Simulation summary

At the r2SCAN meta-GGA level, half-Heusler TiPtGe in F-43m (temperature: 900, carriers: holes, doping: 19) shows a ratio of the best axis's peak power factor with holes at 900 K by AMSET to the worst axis's at that doping of 1.0, a peak figure of merit with holes at 900 K for an assumed lattice of 1.89, a holes' deformation potential of 1.1 eV, an electronic permittivity, as AMSET was given it of 17.4, a static permittivity, as AMSET was given it of 22.5 and a polar phonon's effective energy of 32 meV.